Computed values

Task: estimate the rVV10 result for Bi3S4 in R-3m.
Answer: density of states within about 0.4 eV of the Fermi level 0.356 states/eV per atom

Q: What does PBEsol give for V6RhGa in Pm-3?
A: The density of states within about 0.4 eV of the Fermi level is 1.112 states/eV per atom.